First-principles data

According to DFT (r2SCAN), AgAuGa4 (P4/mmm) has a single-crystal elastic constant C11 of 102 GPa, a single-crystal elastic constant C12 of 56.2 GPa, a single-crystal elastic constant C13 of 71.7 GPa, a single-crystal elastic constant C33 of 82.8 GPa, a single-crystal elastic constant C44 of 21.7 GPa and a single-crystal elastic constant C66 of 6.4 GPa.
According to DFT (r2SCAN), Mg2CoSi2 (C2/m, no. 12) has a single-crystal elastic constant C11 of 174 GPa, a single-crystal elastic constant C12 of 53.7 GPa, a single-crystal elastic constant C13 of 63.1 GPa, a single-crystal elastic constant C22 of 198 GPa, a single-crystal elastic constant C23 of 55.0 GPa and a single-crystal elastic constant C33 of 188 GPa.
At the DFT (r2SCAN) level, MnFe6Al3 (P21/m) shows a single-crystal elastic constant C11 of 249 GPa, a single-crystal elastic constant C12 of 29.2 GPa, a single-crystal elastic constant C13 of 88.9 GPa, a single-crystal elastic constant C22 of 280 GPa, a single-crystal elastic constant C23 of 127 GPa and a single-crystal elastic constant C33 of 173 GPa.
At the r²SCAN+U level, chiolite-type Na5Cr3F14 shows a single-crystal elastic constant C46 of -0.4 GPa.
According to DFT (r2SCAN), La2Ni2Zn (Cmmm, no. 65) has a single-crystal elastic constant C44 of 23.0 GPa, a single-crystal elastic constant C55 of 24.1 GPa and a single-crystal elastic constant C66 of 24.6 GPa.
At the DFT (r2SCAN) level, CaAgP3O9 (P-1, no. 2) shows a single-crystal elastic constant C24 of -2.6 GPa, a single-crystal elastic constant C25 of 0.6 GPa, a single-crystal elastic constant C26 of -2.2 GPa, a single-crystal elastic constant C34 of 2.9 GPa, a single-crystal elastic constant C35 of 8.7 GPa and a single-crystal elastic constant C36 of -5.1 GPa.
At the DFT (r2SCAN) level, ScPtSn (P-62m, no. 189) shows a single-crystal elastic constant C11 of 220 GPa, a single-crystal elastic constant C12 of 95.5 GPa, a single-crystal elastic constant C13 of 112 GPa, a single-crystal elastic constant C33 of 133 GPa and a single-crystal elastic constant C44 of 69.7 GPa.
At the r²SCAN+U level, AlVF6 (R-3) shows a single-crystal elastic constant C15 of -7.6 GPa.
At the r²SCAN+rVV10 level, La8As3TeSe4 (R-3m, no. 166) shows a single-crystal elastic constant C11 of 122 GPa, a single-crystal elastic constant C12 of 37.7 GPa, a single-crystal elastic constant C13 of 55.1 GPa, a single-crystal elastic constant C33 of 101 GPa, a single-crystal elastic constant C44 of 59.7 GPa and a single-crystal elastic constant C14 of -25.1 GPa.
At the r²SCAN+rVV10 level, Ba3BiAs4 (Immm, no. 71) shows a single-crystal elastic constant C44 of 29.6 GPa, a single-crystal elastic constant C55 of 12.9 GPa and a single-crystal elastic constant C66 of 21.5 GPa.
At the DFT (r2SCAN) level, KSr(CO3)F (P-6m2, no. 187) shows a single-crystal elastic constant C11 of 91.2 GPa, a single-crystal elastic constant C12 of 41.4 GPa, a single-crystal elastic constant C13 of 18.9 GPa, a single-crystal elastic constant C33 of 109 GPa and a single-crystal elastic constant C44 of 16.1 GPa.
At the DFT (r2SCAN) level, V2WMo2 (R-3m, no. 166) shows a single-crystal elastic constant C11 of 372 GPa, a single-crystal elastic constant C12 of 177 GPa, a single-crystal elastic constant C13 of 207 GPa, a single-crystal elastic constant C33 of 336 GPa, a single-crystal elastic constant C44 of 118 GPa and a single-crystal elastic constant C14 of 29.2 GPa.
At the DFT (r2SCAN) level, Pb4Zr3TiO12 (Pm) shows a single-crystal elastic constant C11 of 152 GPa, a single-crystal elastic constant C12 of 98.4 GPa, a single-crystal elastic constant C13 of 110 GPa, a single-crystal elastic constant C22 of 242 GPa, a single-crystal elastic constant C23 of 77.4 GPa and a single-crystal elastic constant C33 of 187 GPa.
At the DFT (r2SCAN) level, ScTaCo2Sb2 (Pmn21, no. 31) shows a single-crystal elastic constant C11 of 262 GPa, a single-crystal elastic constant C12 of 102 GPa, a single-crystal elastic constant C13 of 77.1 GPa, a single-crystal elastic constant C22 of 254 GPa, a single-crystal elastic constant C23 of 76.4 GPa and a single-crystal elastic constant C33 of 286 GPa.
According to r²SCAN+U, RbCoF4 (P-1, no. 2) has a single-crystal elastic constant C24 of -4.4 GPa, a single-crystal elastic constant C25 of 0.5 GPa, a single-crystal elastic constant C26 of -4.8 GPa, a single-crystal elastic constant C34 of -2.0 GPa, a single-crystal elastic constant C35 of 4.4 GPa and a single-crystal elastic constant C36 of -3.9 GPa.
At the r²SCAN+rVV10 level, BaAgBiS3 (P21/m, no. 11) shows a single-crystal elastic constant C44 of 22.6 GPa, a single-crystal elastic constant C55 of 19.3 GPa, a single-crystal elastic constant C66 of 41.1 GPa, a single-crystal elastic constant C15 of -8.3 GPa, a single-crystal elastic constant C25 of -0.5 GPa and a single-crystal elastic constant C35 of -1.5 GPa.
At the r²SCAN+rVV10 level, C10H15N3O4 (Pc, no. 7) shows a single-crystal elastic constant C44 of 5.1 GPa, a single-crystal elastic constant C55 of 11.7 GPa, a single-crystal elastic constant C66 of 4.0 GPa, a single-crystal elastic constant C15 of -7.8 GPa, a single-crystal elastic constant C25 of -3.5 GPa and a single-crystal elastic constant C35 of -2.6 GPa.
At the r²SCAN+U level, Mg2Mn(PO4)2 (P21/c, no. 14) shows a single-crystal elastic constant C46 of -5.5 GPa.
According to DFT (r2SCAN), Pd2CrSe4 (P4122, no. 91) has a single-crystal elastic constant C11 of 115 GPa, a single-crystal elastic constant C12 of 74.2 GPa, a single-crystal elastic constant C13 of 76.4 GPa, a single-crystal elastic constant C33 of 115 GPa, a single-crystal elastic constant C44 of 22.3 GPa and a single-crystal elastic constant C66 of 19.7 GPa.
At the DFT (r2SCAN) level, high-pressure clinoenstatite (MgSiO3) (C2/c, no. 15) shows a single-crystal elastic constant C44 of 110 GPa, a single-crystal elastic constant C55 of 72.7 GPa, a single-crystal elastic constant C66 of 76.6 GPa, a single-crystal elastic constant C15 of 44.2 GPa, a single-crystal elastic constant C25 of 26.8 GPa and a single-crystal elastic constant C35 of 31.3 GPa.
At the DFT (r2SCAN) level, GdLu3S6 (P21/m, no. 11) shows a single-crystal elastic constant C46 of -0.1 GPa.
At the DFT (r2SCAN) level, Sr4Ga3Sn (Pmm2) shows a single-crystal elastic constant C44 of 20.6 GPa, a single-crystal elastic constant C55 of 21.8 GPa and a single-crystal elastic constant C66 of 30.8 GPa.
According to DFT (r2SCAN), Sc3Rh7P4 (C2/m, no. 12) has a single-crystal elastic constant C46 of 1.7 GPa.
At the DFT (r2SCAN) level, Zr2AsTe (P63/mmc) shows a single-crystal elastic constant C11 of 150 GPa, a single-crystal elastic constant C12 of 70.8 GPa, a single-crystal elastic constant C13 of 78.2 GPa, a single-crystal elastic constant C33 of 161 GPa and a single-crystal elastic constant C44 of 81.2 GPa.
At the DFT (r2SCAN) level, MoAlB MAB phase (Cmcm, no. 63) shows a single-crystal elastic constant C11 of 371 GPa, a single-crystal elastic constant C12 of 149 GPa, a single-crystal elastic constant C13 of 161 GPa, a single-crystal elastic constant C22 of 358 GPa, a single-crystal elastic constant C23 of 133 GPa and a single-crystal elastic constant C33 of 417 GPa.
According to r²SCAN+U, Zn2Mo3O8 (P63mc, no. 186) has a single-crystal elastic constant C11 of 360 GPa, a single-crystal elastic constant C12 of 147 GPa, a single-crystal elastic constant C13 of 121 GPa, a single-crystal elastic constant C33 of 253 GPa and a single-crystal elastic constant C44 of 49.3 GPa.
According to DFT (r2SCAN), YNi3AlB (P6/mmm, no. 191) has a single-crystal elastic constant C11 of 232 GPa, a single-crystal elastic constant C12 of 123 GPa, a single-crystal elastic constant C13 of 96.7 GPa, a single-crystal elastic constant C33 of 315 GPa and a single-crystal elastic constant C44 of 81.5 GPa.
At the DFT (r2SCAN) level, Ti6C2O3N (C2/m, no. 12) shows a single-crystal elastic constant C11 of 437 GPa, a single-crystal elastic constant C12 of 142 GPa, a single-crystal elastic constant C13 of 152 GPa, a single-crystal elastic constant C22 of 439 GPa, a single-crystal elastic constant C23 of 153 GPa and a single-crystal elastic constant C33 of 416 GPa.
According to DFT (r2SCAN), LaYPd4 (Cmcm) has a single-crystal elastic constant C11 of 152 GPa, a single-crystal elastic constant C12 of 79.3 GPa, a single-crystal elastic constant C13 of 76.8 GPa, a single-crystal elastic constant C22 of 162 GPa, a single-crystal elastic constant C23 of 79.9 GPa and a single-crystal elastic constant C33 of 154 GPa.
According to DFT (r2SCAN), RbBS3 (P21/c) has a single-crystal elastic constant C44 of 8.5 GPa, a single-crystal elastic constant C55 of 10.4 GPa, a single-crystal elastic constant C66 of 12.7 GPa, a single-crystal elastic constant C15 of -1.0 GPa, a single-crystal elastic constant C25 of 1.3 GPa and a single-crystal elastic constant C35 of -17.8 GPa.
According to DFT (r2SCAN), La2Te4O11 (C2/c) has a single-crystal elastic constant C11 of 130 GPa, a single-crystal elastic constant C12 of 31.0 GPa, a single-crystal elastic constant C13 of 31.1 GPa, a single-crystal elastic constant C22 of 84.4 GPa, a single-crystal elastic constant C23 of 38.4 GPa and a single-crystal elastic constant C33 of 65.8 GPa.
At the DFT (r2SCAN) level, FeRh7 (Fm-3m, no. 225) shows a single-crystal elastic constant C11 of 404 GPa, a single-crystal elastic constant C12 of 196 GPa and a single-crystal elastic constant C44 of 186 GPa.